Simulation summary

Within r²SCAN on r²SCAN+rVV10 geometries, a surface Ru atom (bonded to 9 Ru, and to Hf of the adsorbate; level with the adsorbate-free surface's top heavy atom) beside intact adsorbed HfCl4 on bare Ru(0001) surface (surface coverage 0.99 nm⁻²) is found to have a ground-state partial charge on Ru from Bader analysis of -0.40 e and a Ru Bader charge (core-hole state, incl. hole charge) of -0.65 e.